First-principles data

* SnCu₂SeTe₂ [Cmc2₁]: r2SCAN calculated band gap 0.00 eV
* VNb₂S₆ [P3̄1m]: LDA calculated band gap 0.00 eV
* (101̄1)-oriented GaSb surface [R3̄m], 11.1 Å thick: PBEsol+D3(BJ) calculated band gap 0.00 eV [lab value: bulk GaSb (sphalerite, F-43m): band gap 0.72 eV (at Γ)]
* IrYb, (110)-oriented slab, around 12 angstroms thick, outermost iridium swapped out for silver: LDA calculated band gap 0.00 eV
* SnCuScS₃ [Cmc2₁]: WC calculated band gap 1.12 eV
* (100)-oriented Rh₂ScSi surface [I4/mmm], 8.2 Å thick: PBEsol+DMFT calculated band gap 0.00 eV
* PdYMg, (001)-oriented slab, ca. 13 Å thick, in the ordered crystal's own setting: HSE06 calculated band gap 0.00 eV
* ZnCoZr [P2₁/m]: r2SCAN calculated band gap 0.00 eV